Computed values

DFT (r2SCAN) gives hydrogen interstitial (H_i) in amorphous In-Ti oxide with In:Ti = 5:1 (structure 6, 155 atoms per cell) (remark: a learned potential made the glass; not checked against measurements) an all-O-site mean energy relative to the global minimum found, q = +1 of 0.87 eV and a standard deviation of the energy over all O sites, charge +1 of 0.36 eV.